HgMgSe2 (space group P3m1) by DFT (PBE) -> E_f -0.74 eV/atom
Al2S4Zn (space group Fd-3m) by DFT (PBEsol) -> minimum optical phonon frequency ω_min at the Γ point (imaginary modes negative) 121.5 cm^-1